## interstitial H in amorphous Ga-Zn oxide (Ga:Zn = 1:2), 156-atom sample no. 2, Fermi level at the conduction band minimum, against ½H2
HSE06 results
remark: a learned potential made the glass; the activation energy is too high, to judge by measurements
combined formation (lowest) and long-range migration energy, E_f + Eb, in the +1 charge state: 0.54 eV

## interstitial H in amorphous InGaZnO4 (cooled at 270 K/ps), 168-atom sample no. 3, Fermi level at the conduction band minimum, against ½H2
HISS results
remark: a learned potential made the glass; the activation energy is too high, to judge by measurements
combined formation (lowest) and long-range migration energy, E_f + Eb, in the +1 charge state: 0.62 eV

## interstitial H in amorphous In-Ga-Zn oxide (In:Ga:Zn = 3:1:1), 168-atom sample no. 3, Fermi level at the conduction band minimum, against ½H2
HSE06 results
remark: a learned potential made the glass; the activation energy is too high, to judge by measurements; corrected for the glass's own relaxation
combined formation (lowest) and long-range migration energy, E_f + Eb, in the +1 charge state: 0.07 eV

## H interstitial in an amorphous In-Zn mixed oxide (In:Zn = 1:3 by moles of metal), 153-atom cell, configuration 6, Fermi energy at the conduction band edge, ½H2 reference
r2SCAN results
remark: a learned potential made the glass; the activation energy is too high, to judge by measurements
combined formation (lowest) and long-range migration energy, E_f + Eb, in the +1 charge state: -0.18 eV

## O vacancy in amorphous In–Ga–Zn–O with a cation ratio In:Ga:Zn of 5:1:6, 162-atom cell, configuration 4, Fermi energy at the conduction band edge, ½O2 reference
DD-PBE0 results
remark: a learned potential made the glass; not checked against measurements
combined formation (lowest) and long-range migration energy, E_f + Eb, in the +2 charge state: 4.09 eV

## interstitial H in amorphous In-Ga oxide (In:Ga = 1:5), 180-atom sample no. 8, Fermi level at the conduction band minimum, against ½H2
HSE06 results
remark: a learned potential made the glass; the activation energy is too high, to judge by measurements
combined formation (lowest) and long-range migration energy, E_f + Eb, in the +1 charge state: 0.80 eV

## O vacancy in amorphous In–Ga–Zn–O with a cation ratio In:Ga:Zn of 2:1:1, 171-atom cell, configuration 1, Fermi energy at the conduction band edge, ½O2 reference
HSE06 (relaxed in HSE06) results
remark: a learned potential made the glass; not checked against measurements; corrected for the glass's own relaxation
combined formation (lowest) and long-range migration energy, E_f + Eb, in the +2 charge state: 3.62 eV

## O vacancy in amorphous In–Ga–Zn–O with a cation ratio In:Ga:Zn of 1:1:4, averaged across samples, EF at the CBM, relative to half the O2 energy
HSE06 (relaxed in HSE06) results
remark: a learned potential made the glass; not checked against measurements
combined formation (lowest) and long-range migration energy, E_f + Eb, in the +2 charge state: 3.84 eV

## interstitial hydrogen in amorphous indium gallium zinc oxide (In:Ga:Zn = 4:1:1), 174-atom cell, configuration 2, Fermi energy at the conduction band edge, ½H2 reference
HISS results
remark: a learned potential made the glass; the activation energy is too high, to judge by measurements; the highest saddle's energy is only estimated
combined formation (lowest) and long-range migration energy, E_f + Eb, in the +1 charge state: 0.42 eV

## O vacancy in amorphous In–Ga–Zn–O with a cation ratio In:Ga:Zn of 1:2:1, 171-atom cell, configuration 8, Fermi energy at the conduction band edge, ½O2 reference
r2SCAN results
remark: a learned potential made the glass; not checked against measurements; corrected for the glass's own relaxation
combined formation (lowest) and long-range migration energy, E_f + Eb, in the +2 charge state: 3.76 eV

## missing oxygen atom in amorphous Ga-Zn oxide with an Ga-to-Zn atomic ratio of 1:5, 150-atom cell, configuration 4, Fermi energy at the conduction band edge, ½O2 reference
r2SCAN results
remark: a learned potential made the glass; not checked against measurements
combined formation (lowest) and long-range migration energy, E_f + Eb, in the +2 charge state: 4.11 eV

## O vacancy in amorphous In–Ga–Zn–O with a cation ratio In:Ga:Zn of 2:1:2, 161-atom cell, configuration 6, Fermi energy at the conduction band edge, ½O2 reference
HSE06 (relaxed in HSE06) results
remark: a learned potential made the glass; not checked against measurements; the highest saddle's energy is only estimated; corrected for the glass's own relaxation
combined formation (lowest) and long-range migration energy, E_f + Eb, in the +2 charge state: 3.33 eV

## an O vacancy in amorphous In-Zn oxide (In:Zn = 2:1), 168-atom sample no. 8, Fermi level at the conduction band minimum, against ½O2
HSE06 results
remark: a learned potential made the glass; not checked against measurements; the highest saddle's energy is only estimated; corrected for the glass's own relaxation
combined formation (lowest) and long-range migration energy, E_f + Eb, in the +2 charge state: 2.56 eV

## an O vacancy in amorphous In-Ga-Zn oxide (In:Ga:Zn = 4:2:3), 168-atom sample no. 6, Fermi level at the conduction band minimum, against ½O2
r2SCAN results
remark: a learned potential made the glass; not checked against measurements; corrected for the glass's own relaxation
combined formation (lowest) and long-range migration energy, E_f + Eb, in the +2 charge state: 3.02 eV

## missing oxygen atom in amorphous In-Ga oxide with an In-to-Ga atomic ratio of 1:2, 180-atom cell, configuration 6, Fermi energy at the conduction band edge, ½O2 reference
HSE06 results
remark: a learned potential made the glass; not checked against measurements; corrected for the glass's own relaxation
combined formation (lowest) and long-range migration energy, E_f + Eb, in the +2 charge state: 4.15 eV

## an O vacancy in amorphous Ga2O3, 180-atom sample no. 2, Fermi level at the conduction band minimum, against ½O2
HSE06 (relaxed in HSE06) results
remark: a learned potential made the glass; not checked against measurements
combined formation (lowest) and long-range migration energy, E_f + Eb, in the +2 charge state: 5.23 eV

## oxygen vacancy in amorphous In2O3, 180-atom cell, configuration 3, Fermi energy at the conduction band edge, ½O2 reference
HSE06 (relaxed in HSE06) results
remark: a learned potential made the glass; not checked against measurements
combined formation (lowest) and long-range migration energy, E_f + Eb, in the +2 charge state: 2.45 eV

## missing oxygen atom in amorphous In-Zn oxide with an In-to-Zn atomic ratio of 1:5, 150-atom cell, configuration 2, Fermi energy at the conduction band edge, ½O2 reference
DD-PBE0 results
remark: a learned potential made the glass; not checked against measurements; a lower path may be missing
combined formation (lowest) and long-range migration energy, E_f + Eb, in the +2 charge state: 3.84 eV

## O vacancy in amorphous In–Ga–Zn–O with a cation ratio In:Ga:Zn of 1:4:1, 174-atom cell, configuration 5, Fermi energy at the conduction band edge, ½O2 reference
DD-PBE0 results
remark: a learned potential made the glass; not checked against measurements; the highest saddle's energy is only estimated
combined formation (lowest) and long-range migration energy, E_f + Eb, in the +2 charge state: 5.14 eV

## O vacancy in amorphous In–Ga–Zn–O with a cation ratio In:Ga:Zn of 1:3:6, 154-atom cell, configuration 2, Fermi energy at the conduction band edge, ½O2 reference
r2SCAN results
remark: a learned potential made the glass; not checked against measurements; corrected for the glass's own relaxation
combined formation (lowest) and long-range migration energy, E_f + Eb, in the +2 charge state: 3.90 eV

## interstitial H in amorphous In-Ga-Zn oxide (In:Ga:Zn = 3:2:1), 174-atom sample no. 2, Fermi level at the conduction band minimum, against ½H2
r2SCAN results
remark: a learned potential made the glass; the activation energy is too high, to judge by measurements
combined formation (lowest) and long-range migration energy, E_f + Eb, in the +1 charge state: -0.17 eV

## interstitial hydrogen in amorphous indium gallium zinc oxide (In:Ga:Zn = 2:2:1), 168-atom cell, configuration 2, Fermi energy at the conduction band edge, ½H2 reference
DD-PBE0 results
remark: a learned potential made the glass; the activation energy is too high, to judge by measurements
combined formation (lowest) and long-range migration energy, E_f + Eb, in the +1 charge state: 0.66 eV

## O vacancy in amorphous In–Ga–Zn–O with a cation ratio In:Ga:Zn of 2:1:3, 162-atom cell, configuration 2, Fermi energy at the conduction band edge, ½O2 reference
HSE06 results
remark: a learned potential made the glass; not checked against measurements; corrected for the glass's own relaxation
combined formation (lowest) and long-range migration energy, E_f + Eb, in the +2 charge state: 2.70 eV

## interstitial hydrogen in amorphous indium gallium zinc oxide (In:Ga:Zn = 1:3:2), 168-atom cell, configuration 2, Fermi energy at the conduction band edge, ½H2 reference
DD-PBE0 results
remark: a learned potential made the glass; the activation energy is too high, to judge by measurements
combined formation (lowest) and long-range migration energy, E_f + Eb, in the +1 charge state: 1.18 eV